Calculated properties

When a (10-10)-oriented film of CoSn (approximately 10 Å thick) is calculated with DFT-PBEsol, the density of states within about 0.2 eV of the Fermi energy is 1.119 states/eV per atom.

When the point defect Pd_Se^{0} (3-fold site) in Pd5Se8 (I-4m2) (supercell of 26 atoms, under palladium-rich conditions) is calculated with MACE-MPA-0 (machine-learned potential), the formation enthalpy is 0.20 eV.

We ran TM on the point defect V_P^{0} (site 2 of 4) in ordered In0.2Al0.8P0.8As0.2 (Imm2) (30-atom cell, chemical potentials of the pure elements) (remark: doubtful: it includes the strain energy of another functional's geometry) and found that its formation enthalpy is 4.31 eV.

We ran TM on a 2D slab of TiSn3S7Se (Pm) (2-layer) (remark: doubtful) and found that its electron affinity is 5.81 eV.

We ran PET-OMat-S (machine-learned potential) on Ni6Zn2C (Fm-3m) and found that its longitudinal sound velocity vl (polycrystalline) is 5.773 km/s, its shear sound speed (polycrystalline) is 3.015 km/s and its Debye temperature from elastic wave velocities is 454.3 K.

When the point defect V_As^{0} in CaLaPd2As2 (P-3m1) (24-atom cell, chemical potentials of the pure elements) is calculated with DFT (r2SCAN), the formation enthalpy is 3.25 eV.

We ran HSEsol on Hf5ZrC3N3 (P3m1) and found that its density of states within about 0.4 eV of the Fermi energy is 0.184 states/eV per atom.

When Li2TiO3 (C2/c) is calculated with DFT-PBEsol, the calculated Eg (direct) is 2.489 eV.

When the point defect Ge_Si (5-fold site) in LaFeSi2 (Cmcm) (site fraction 1/16) is calculated with hybrid DFT (HSE06), the density of states within about 0.4 eV of the Fermi energy is 0.366 states/eV per atom.

We ran DFT (r2SCAN) on Pt2In3 (P-3m1) and found that its cell parameter a is 4.569 Å and its cell length c is 5.583 Å. In experiments on Pt2In3 (P-3m1), a = 4.53, c = 5.51 Å (D5_13).

We ran PET-OMat-S (machine-learned potential) on ordered Hf0.2Zr0.4Ti0.4N (Immm) and found that its bulk modulus B0 is 251 GPa.

When B1 CoC is calculated with PET-OMat-S (machine-learned potential), the bulk modulus B0 is 325 GPa.

We ran DFT-PBEsol on a (100)-oriented film of Sc3SiSe (≈15-Å-thick layer, indices in the ordered crystal's lattice basis) and found that its density of states within about 0.2 eV of the Fermi energy is 1.142 states/eV per atom.

We ran r2SCAN+rVV10 on Cr5B2Ge (I4/mcm) and found that its density of states within about 0.4 eV of the Fermi energy is 0.954 states/eV per atom.

When Br substituting for Te in MgTe (F-43m) (1 in 27) is calculated with DFT (r2SCAN) (remark: doubtful), the net magnetic moment of the simulation cell (spin only) is 0.000 μ_B and the highest spin magnetic moment among all atomic sites is 0.000 μ_B.

We ran DFT (r2SCAN) on the point defect N_B in Mg2Rh5AlB2 (P4/mbm) (site fraction 1/8) and found that its density of states within about 0.4 eV of the Fermi energy is 0.251 states/eV per atom.

We ran DFT (r2SCAN) on the point defect V_P^{0} in ordered ZrCuSiAs0.5P0.5 (P4mm) (32-atom cell, chemical potentials of the pure elements) and found that its formation enthalpy is 2.59 eV.

When Sc2In3(110) surface (P4/m) (film 10.0 angstroms in thickness) is calculated with DFT (r2SCAN), the avg. NN distance rNN is 3.004 Å, the z_max − z_min of the slab's atomic positions is 9.035 Å and the shortest interatomic distance is 2.968 Å.

We ran DFT-PBEsol on the point defect Fe_Pt (site 1 of 3) in Co4Pt5Zn (P4/mmm) (x_Fe = 10%) and found that its density of states within about 0.4 eV of the Fermi energy is 1.004 states/eV per atom, its degree of spin polarisation around EF is -52.79 % and its highest spin magnetic moment among all atomic sites is 2.828 μ_B.

We ran hybrid DFT (HSE06) on HfTiMoCo(110) surface (F-43m) (film 6.6 angstroms in thickness) and found that its WF is 4.40 eV.

When ordered Mg0.4Cd0.6Se0.4Te0.6(010) surface (Cm) (film 6.7 angstroms in thickness) is calculated with hybrid DFT (HSE06), the electron affinity is 3.37 eV.

When ZrNbSb(100) surface (Pnma) (film 3.7 angstroms in thickness) is calculated with r2SCAN+SOC (remark: doubtful: it includes the strain energy of another functional's geometry), the surface energy per unit area is 1.95 J/m².

We ran DFT (LDA) on the point defect V_La^{0} (site 2 of 2) in NaLa2TaO6 (R3) (cell size N_atoms = 30) and found that its net magnetic moment of the simulation cell (spin only) is 0.922 μ_B and its highest spin magnetic moment among all atomic sites is 0.250 μ_B.

When SrTl (Pm-3m) is calculated with r2SCAN-L, the density of states within about 0.2 eV of the Fermi energy is 0.568 states/eV per atom and the mean Fermi speed is 8.050 10⁵ m/s.

When the point defect Se_As (site 4 of 5) in ordered In0.875Ga0.125As0.625Sb0.375 (Pm) (site fraction 1/10) is calculated with hybrid DFT (HSE06) (remark: doubtful), the energy of substitution is 0.14 eV.

When Hf6SnC (R-3) is calculated with DFT (r2SCAN), the V/N is 20.0 Å^3/atom.

We ran DFT (LDA) on the point defect Pb_Al (site 3 of 3) in ZnAl6SnN8 (P-42m) (site fraction 1/12) (remark: doubtful) and found that its net magnetic moment of the simulation cell (spin only) is 0.086 μ_B and its highest spin magnetic moment among all atomic sites is 0.016 μ_B.

We ran DFT (r2SCAN) on the point defect Ce_Ta (3-fold site) in epsilon-TaN (P-62m) (site fraction 1/18) and found that its cell parameter a is 5.235 Å, its cell length c is 2.920 Å, its mean distance between the dopant and its 3 nearest neighbours is 2.206 Å and its relative variation of the volume per atom is 1.690 %.

We ran r2SCAN+SOC on Zr2Ta3Si4(010) surface (P21/c) (film 3.4 angstroms in thickness) and found that its density of states within about 0.2 eV of the Fermi energy is 0.754 states/eV per atom.

We ran DFT (r2SCAN) on RhCu5(101) surface (P4/mmm) (film 10.0 angstroms in thickness) and found that its surface energy per unit area is 1.84 J/m².

When the (0001) surface of Y2Pd6B (R-3m) (18.5 Å film) is calculated with vdW-DF3-opt2, the calculated bandgap is 0.00 eV.

When the point defect Pb_Mg in MgGa (Cmcm) (site fraction 1/12) is calculated with DFT (LDA), the density of states within about 0.4 eV of the Fermi energy is 0.318 states/eV per atom.